[B2GP-PLYP-D3(BJ)//ωB97X-D3(BJ)] gas-phase dissociation BCl2(Me-amd) → BCl2 + Me-amd, Me-amd: N,N'-dimethylacetamidinato (remark: not checked against measurements): energy required to break the bond at T = 0 K = 5.41 eV
[ωB97M-V//ωB97X-D3(BJ)] gas-phase dissociation Fe(CO)3(SMe2) → Fe(CO)3 + Me2S (remark: not checked against measurements; a ground state's spin is unsure): energy required to break the bond at T = 0 K = 1.21 eV
[B2GP-PLYP-D3(BJ)//ωB97X-D3(BJ)] reaction WO2Br2(g) → WO2Br(g) + Br(g) (remark: not checked against measurements): energy required to break the bond at T = 0 K = 4.16 eV
[B2GP-PLYP-D3(BJ)//ωB97X-D3(BJ)] gas-phase dissociation Ge(OH)(dmamp) → Ge(dmamp) + OH, dmamp: 1-dimethylamino-2-methyl-2-propoxo (remark: not checked against measurements): energy required to break the bond at T = 0 K = 4.45 eV
[B2GP-PLYP-D3(BJ)//ωB97X-D3(BJ)] reaction PH2(CF3)(g) → PH(CF3)(g) + H(g) (remark: not checked against measurements): energy required to break the bond at T = 0 K = 3.41 eV
[ωB97M-V//ωB97X-D3(BJ)] reaction ReOF3(g) → ReF3(g) + O(g) (remark: not checked against measurements): energy required to break the bond at T = 0 K = 5.99 eV
[r2SCAN-D4//ωB97X-D3(BJ)] reaction SeO2Br2(g) → SeOBr2(g) + O(g) (remark: not checked against measurements): energy required to break the bond at T = 0 K = 2.35 eV
[r2SCAN-D4//ωB97X-D3(BJ)] the gas-phase dissociation Hf(NMe2)2(OiPr) → Hf(NMe2)2 + OiPr (remark: not checked against measurements): energy required to break the bond at T = 0 K = 5.24 eV
[r2SCAN-D4//ωB97X-D3(BJ)] reaction RhI4(g) → RhI3(g) + I(g) (remark: not checked against measurements; a ground state's spin is unsure): energy required to break the bond at T = 0 K = 1.79 eV
[B2GP-PLYP-D3(BJ)//ωB97X-D3(BJ)] reaction HfF3(NH3)(g) → HfF2(NH3)(g) + F(g) (remark: not checked against measurements; the spin-orbit correction may lower a closed shell slightly too much): energy required to break the bond at T = 0 K = 6.69 eV
[CCSD(T)//ωB97X-D3(BJ)] the gas-phase dissociation In(NMe2) → In + NMe2 (remark: not checked against measurements): energy required to break the bond at T = 0 K = 2.53 eV
[r2SCAN-D4//ωB97X-D3(BJ)] the gas-phase dissociation Ru(CO)(PMe3) → Ru(CO) + PMe3 (remark: not checked against measurements; a ground state's spin is unsure): energy required to break the bond at T = 0 K = 1.93 eV
[CCSD(T)//ωB97X-D3(BJ)] reaction Ir(O2CH)2(g) → Ir(O2CH)(g) + O2CH(g) (remark: not checked against measurements; a ground state's spin is unsure): energy required to break the bond at T = 0 K = 5.23 eV
[PBE0-D3(BJ)//ωB97X-D3(BJ)] gas-phase dissociation GeH3(OSiMe3) → GeH3 + OSiMe3 (remark: not checked against measurements): energy required to break the bond at T = 0 K = 4.25 eV
[B2GP-PLYP-D3(BJ)//ωB97X-D3(BJ)] reaction SnCl3(O2CH)(g) → SnCl2(O2CH)(g) + Cl(g) (remark: not checked against measurements): energy required to break the bond at T = 0 K = 3.45 eV
[r2SCAN-D4//ωB97X-D3(BJ)] gas-phase dissociation SiH2(vinyl) → SiH(vinyl) + H (remark: not checked against measurements): energy required to break the bond at T = 0 K = 3.10 eV
[PBE0-D3(BJ)//ωB97X-D3(BJ)] gas-phase dissociation SiH3(NMe2) → SiH3 + NMe2 (remark: not checked against measurements): energy required to break the bond at T = 0 K = 3.60 eV
[ωB97M-V//ωB97X-D3(BJ)] gas-phase dissociation Mo(O)EtCl → MoEtCl + O (remark: not checked against measurements; a ground state's spin is unsure): energy required to break the bond at T = 0 K = 6.25 eV
[CCSD(T)//ωB97X-D3(BJ)] gas-phase dissociation ZrCpH3 → ZrH3 + Cp (remark: not checked against measurements): energy required to break the bond at T = 0 K = 4.82 eV
[PBE0-D3(BJ)//ωB97X-D3(BJ)] gas-phase dissociation Nb(NtBu)(NEt2)3 → Nb(NEt2)3 + NtBu (remark: not checked against measurements): energy required to break the bond at T = 0 K = 5.49 eV
[ωB97M-V//ωB97X-D3(BJ)] reaction W(CO)3(NH3)(g) → W(CO)3(g) + NH3(g) (remark: not checked against measurements): energy required to break the bond at T = 0 K = 1.60 eV
[PBE0-D3(BJ)//ωB97X-D3(BJ)] gas-phase dissociation MeN=CH2 → CH2NCH2 + H, parent molecule: N-methylmethanimine (remark: not checked against measurements): energy required to break the bond at T = 0 K = 3.53 eV
[B2GP-PLYP-D3(BJ)//ωB97X-D3(BJ)] gas-phase dissociation ZnEt2(OH2) → ZnEt(OH2) + C2H5 (remark: not checked against measurements): energy required to break the bond at T = 0 K = 2.84 eV
[B2GP-PLYP-D3(BJ)//ωB97X-D3(BJ)] gas-phase dissociation SbH2(NHMe) → SbH(NHMe) + H (remark: not checked against measurements): energy required to break the bond at T = 0 K = 2.61 eV